orthorhombic MgScZn3 (Cmcm), (001) facet, 6.5 Å thick film | r²SCAN+rVV10 | surface formation energy 1.5 J m-2
tetragonal MgAg2SnSe4 (I-4), cadmium dopant on a silver site (site 2 of 2), substitution level 1/8 | PET-OMAD-S (machine-learned potential) | ΔE_sub -0.5 eV